Within DFT (PBEsol), Zn-Si co-doped h-BN-like AlN (16.7% Zn, 16.7% Si of cation sites), constrained to be planar (0% biaxial strain relative to the wurtzite phase's (0001) plane, one Al32Zn8Si8N48 SQS cell) (remark: not checked against measurements) is found to have a relative energy with respect to the wurtzite film of 470.1 meV per formula unit. The band of the Si-O stretch of OH bonded to Si (2 modes per cell) at the reacting site before the step Hf-O-H* + SiH(NMe2)3 → Hf-O-SiH(NMe2)2* + HNMe2 (earlier: HfCl4 binds at O-H and loses Cl as HCl, then H2O replaces the grafted group's Cl with OH, releasing HCl (three times)) on α-cristobalite SiO2(101) slab bearing 4.9 single silanols (≡Si-OH) per square nanometer of surface (supercell cross-section 1.6 nm²) was studied in r2SCAN+rVV10 (remark: such values missed their lab check in r2SCAN+rVV10), where its intensity-weighted band centre (harmonic) equals 949 cm-1 and its vibrational wavenumber in the harmonic approximation with hydrogen exchanged for deuterium equals 956 cm-1.